formula  case  theory  remark  result
CHOH adsorbed on Mo(110) already carrying 1.7 C$_6$H$_6$ adsorbates per square nanometre  lateral cell area: 1.75 nm²  rev-vdW-DF2  this method missed its lab check on clean surfaces  formation energy (against CH4(g), H2O(g) and H2(g)) 1.09 eV
adsorbed Rh(CO) on RhAl(110) (mixed Al/Rh termination, AlCl precoverage 4.9 nm⁻²)  lateral cell area: 1.01 nm²  rev-vdW-DF2  this method missed its lab check on clean surfaces  formation energy (against Rh(s), CH4(g), H2O(g) and H2(g)) -0.08 eV; change in adsorption energy from the clean surface (positive if weaker) -1.81 eV
Ir(100) with adsorbed OC(O)CFO  -  RPBE//rev-vdW-DF2  the same calculation in rev-vdW-DF2 missed its lab check  formation energy (against H2O(g), CH4(g), HF(g) and H2(g)) 4.92 eV
H* on Ni-terminated delta-Ni$_2$Si(100), axes b < a < c, pre-covered by 2.9 PF$_3$*/nm²  lateral cell area: 1.05 nm²  rev-vdW-DF2  this method missed its lab check on clean surfaces  formation energy (against H2(g)) -0.32 eV; change in adsorption energy from the clean surface (positive if weaker) -0.05 eV
O-site F in amorphous Ga-Zn mixed oxide ([Ga]:[Zn] = 1:1)  site mean, E$_F$ set to the CBM, μ values = ½E(F$_2$) and ½E(O$_2$)  r2SCAN  a learned potential made the glass; not checked against measurements; some of its traps are shallow in r2SCAN, and may ionise in a larger cell  formation energy (charge -1) 0.57 eV
interstitial O in amorphous InGaZnO4 of low density (4.75 g/cm³)  at a site where it rests at charge 0 as a peroxide ion, with O bonded to Ga at 1.91 Å, In at 2.21 Å, and O bonded to Zn at 2.06 Å, In at 2.22 Å, Fermi level at the conduction band minimum, against ½O2  DD-PBE0  a learned potential made the glass; not checked against measurements, and a related check on crystals missed; one site in one model; a lower form exists  formation energy (charge 0) 0.79 eV
SiF$_2$N(CH$_3$)$_2$* on Si-terminated HfSi(210) (cell axes b < c < a)  -  optB88-vdW//rev-vdW-DF2  the same calculation in rev-vdW-DF2 missed its lab check  formation energy (against CH4(g), NH3(g), SiH4(g), HF(g) and H2(g)) -2.83 eV
cyclo[C(CH2CH3)CH2CH2CH2CH2] adsorbed on Al-terminated Ni2Al3(10-11)  -  optB88-vdW//rev-vdW-DF2  the same calculation in rev-vdW-DF2 missed its lab check  formation energy (against CH4(g) and H2(g)) 4.16 eV
Ta((CH3)3CN) adsorbed on Al-terminated Al3Ta(110) precovered with 17.2 Al per nm²  lateral cell area: 1.4 nm²  rev-vdW-DF2  this method missed its lab check on clean surfaces; the surface itself rearranges; the layer rearranges into a higher form than its reference, and a lower one may exist; an adsorbed state may be short-lived  formation energy (against Ta(s), CH4(g), NH3(g) and H2(g)) 3.06 eV; change in adsorption energy from the clean surface (positive if weaker) 0.05 eV
Al(CH$_2$CHCH$_2$)(N(CH$_3$)$_2$) on the Al-termination of NiAl(100)  -  RPBE//rev-vdW-DF2  the same calculation in rev-vdW-DF2 missed its lab check  formation energy (against Al(s), CH4(g), NH3(g) and H2(g)) 4.19 eV
Rh(PF$_3$)(ads) on P-precovered Rh(111) with an P areal density of 6.0 × 10^14 cm⁻²  lateral cell area: 1.01 nm²  r2SCAN+rVV10//rev-vdW-DF2  the same calculation in rev-vdW-DF2 missed its lab check on clean surfaces; the slab's lower magnetic state isn't used  formation energy (against Rh(s), HF(g), PH3(g) and H2(g)) -3.14 eV
CH$_2$NH$_2$ on Si/Ti-terminated Ti$_5$Si$_3$(0001)  -  RPBE//rev-vdW-DF2  the same calculation in rev-vdW-DF2 missed its lab check; the program warned about an electronic state  formation energy (against CH4(g), NH3(g) and H2(g)) 0.20 eV